{"compound": "BiSbTe3", "space_group": "No. 10", "system": "Sb-site Rh, alloy with ordered site occupancies", "method": "HSE06 hybrid DFT", "d_min(Rh–Te), q = 0 [angstrom]": 2.69, "off-centre displacement of the Rh atom at charge 0 [angstrom]": 0.28}